| Compound | System | Functional | Remark | Result |
|---|---|---|---|---|
| amorphous Al2O3 with 7.2 OH per nm² | F atom (bonded to W; one of 6 alike) of intact adsorbed WF6, coverage 0.90 per nm² | r2SCAN on r2SCAN+rVV10 geometries | one small patch, and a learned potential made the glass; the surface is metastable, as it has a lower form; a bond of the surface opens | F Bader charge (ground state) -0.56 e; initial-state ΔBE(F 1s) range across like atoms (max − min) 0.35 eV |
| Si(100)-(2×1), with one F on each dimer atom | surface F atom (bonded to Al of the adsorbate; 1.0 Å below the adsorbate-free surface's top heavy atom) beside reacted AlMe3 (split into C2H6AlF (with F from the slab, on F) and CH3 (on Si)), coverage 0.85 per nm² | r2SCAN on r2SCAN+rVV10 geometries | other products may be lower | F Bader charge (ground state) -0.88 e; Bader charge on core-ionised F, counting the hole's positive charge -0.07 e |
| bare, unpassivated (-111) surface of the monoclinic polymorph of HfO₂ | F atom (bonded to Mo; F-Mo 1.82 Å; one of 2 alike) of intact adsorbed MoF6, adsorbate coverage of 0.76 per nm² | r2SCAN on r2SCAN+rVV10 geometries | at best metastable, as a reacted form is lower | F Bader charge (ground state) -0.51 e |
| α-cristobalite SiO2(101) with 4.9 single silanols per nm² | F atom (bonded to Nb; accepting an H bond from O; one of 4 alike) of intact adsorbed NbF5, coverage 0.61 per nm² | r2SCAN on r2SCAN+rVV10 geometries | - | F Bader charge (ground state) -0.67 e; Bader charge on core-ionised F, counting the hole's positive charge 0.03 e; Bader electrons gained by the adsorbate upon core-hole creation (overestimates the charge transfer) 0.08; initial-state ΔBE(F 1s) range across like atoms (max − min) 0.11 eV |